Calculated properties

formula; symmetry; case; functional; result
Li4CrO5; P-1; (11-1) surface; r2SCAN+rVV10; "semilocal ionisation energy 5.89 eV; semilocal electron affinity 4.50 eV"
BNGS; P321, trigonal; -; DFT (r2SCAN); "density 5.03 g/cm³; energy above competing phases -14 meV/atom; cohesive energy 5.93 eV/atom"
Sr8Al11NbO24Se2; P-4, tetragonal; -; DFT (r2SCAN); "shear modulus 34 GPa; Young's modulus 90 GPa"
Bi2InTe4; R-3m, rhombohedral; -; rev-vdW-DF2; net magnetic moment 0.00 μB per atom
Pd2AgBi; Fm-3m, cubic; -; r2SCAN+rVV10; "density 12.31 g/cm³; energy above competing phases 10 meV/atom; cohesive energy 3.86 eV/atom; states at Fermi level 0.33 per eV per atom"
LiScBr4; P2/m, monoclinic; -; r2SCAN+rVV10; "density 3.87 g/cm³; energy above competing phases 12 meV/atom; cohesive energy 3.82 eV/atom"
delafossite cuprous ferrite; R-3m, rhombohedral; -; r2SCAN+U+rVV10; "elongation of the equilibrium shape 1.7; flatness of the equilibrium shape 1; share of the equilibrium shape on its main form of face 82 %; mean surface energy of the equilibrium shape 1.08 J/m²; formation energy of a 5 nm particle -1.164 eV per atom; sphericity of the equilibrium shape 0.84"
Ag2HgSnTeSe3; Cm, monoclinic; -; r2SCAN+rVV10; volume 28.8 Å³ per atom
Ag2HgGeTeSe3 (001); Cm, monoclinic; -; r2SCAN+rVV10; surface energy 0.35 J/m²
Ca2ZnAs2; Cmc21, orthorhombic; -; DFT (r2SCAN); formation energy -1.16 eV per atom
CuCdGaS3; C2221; -; DFT (r2SCAN); "density 4.58 g/cm³; energy above competing phases 23 meV/atom; cohesive energy 3.49 eV/atom"
CaZn15Si8O32; P1; -; r2SCANh; "density 4.16 g/cm³; energy above competing phases 29 meV/atom"
Ra3La4O9 (22-1); Cc, monoclinic; -; DFT (r2SCAN); surface energy 0.67 J/m²
CrSO4·3H2O; Cc, monoclinic; -; r2SCAN+U; calculated least direct gap 2.50 eV
GeSiO4; P3121, trigonal; -; DFT (r2SCAN); formation energy -2.36 eV per atom
Hf6C5N; C2/m; -; DFT (PBEsol); net magnetic moment 0.00 μB per atom
BaPdBi; P-6m2, hexagonal; -; DFT (r2SCAN); formation energy -0.85 eV per atom
CuIn2PSe2; I-4m2, tetragonal; -; hybrid DFT (HSE06); "calculated least direct gap 0.78 eV; calculated band gap with spin-orbit coupling 0.72 eV"
wurtzite-derived orthorhombic zinc tin nitride (010); Pna21, orthorhombic; -; HSE06, as a correction to r2SCAN+rVV10; "ionisation energy by HSE06 6.12 eV; electron affinity by HSE06 at the most stable face 4.62 eV"
HfNb6Mo2 (310); C2/m, monoclinic; -; DFT (r2SCAN); surface energy 2.31 J/m²
Mg2Cu3Zn; P63/mmc; -; DFT (r2SCAN); net magnetic moment 0.00 μB per atom
Li3Pt3As2; Cmcm, orthorhombic; -; DFT (r2SCAN); "shear modulus 36 GPa; Young's modulus 95 GPa"
MoGa2; Cmcm, orthorhombic; -; DFT (r2SCAN); "density 8.64 g/cm³; energy above competing phases -6 meV/atom; cohesive energy 3.95 eV/atom; states at Fermi level 0.28 per eV per atom"
Gd2Pd2In; P4/mbm, tetragonal; neutral Pd vacancy defect (VPd); DFT (r2SCAN); change of the net moment by a vacancy 0.00 μB